1. Co3InSnS2 in R-3m, Co vacancy: r2SCAN with HSE06 band edges (remark: further charges may be stable) number of unpaired electrons per defect of charge -1 2, number of unpaired electrons per defect of charge -2 1
2. matlockite-type bismuth oxychloride, Se replacing Cl (Se_Cl): r2SCAN+rVV10 with HSE06 band edges number of unpaired electrons per defect of charge +3 0.00, number of unpaired electrons per defect of charge +2 1, number of unpaired electrons per defect of charge +1 0.00, number of unpaired electrons per defect of charge 0 1, number of unpaired electrons per defect of charge -1 0.00
3. tetragonal SrTe3O8 in P4_2/m, No. 84, N replacing O (N_O), site 4j at 0.32 0.95 0: r2SCAN with HSE06 band edges (remark: further charges may be stable) number of unpaired electrons per defect of charge +3 0.00, number of unpaired electrons per defect of charge 0 1, number of unpaired electrons per defect of charge -1 0.00
4. orthorhombic calcium gallate (CaGa2O4) in Pna2_1, No. 33, F replacing O (F_O), site 4a at 0.09 0.13 0.52: r2SCAN with HSE06 band edges number of unpaired electrons per defect of charge +1 0.00, number of unpaired electrons per defect of charge 0 1, number of unpaired electrons per defect of charge -1 0.00
5. calcite-type InBO3 in R-3c, Sn on In's site: r2SCAN with HSE06 band edges (remark: further charges may be stable) number of unpaired electrons per defect of charge +1 0.00, number of unpaired electrons per defect of charge 0 1
6. tetragonal BiAlNi2Ti2 in I-42d, No. 122, Al vacancy (V_Al): r2SCAN with HSE06 band edges number of unpaired electrons per defect of charge +3 0.00, number of unpaired electrons per defect of charge +2 1
7. RbNaZn2P2 in P-3m1, Ba on Rb's site: r2SCAN with HSE06 band edges (remark: further charges may be stable) number of unpaired electrons per defect of charge +1 0.00, number of unpaired electrons per defect of charge 0 1
8. RbAuSe in Cmcm, Ba on Rb's site: r2SCAN+rVV10 with HSE06 band edges number of unpaired electrons per defect of charge +1 0.00, number of unpaired electrons per defect of charge 0 1, number of unpaired electrons per defect of charge -1 0.00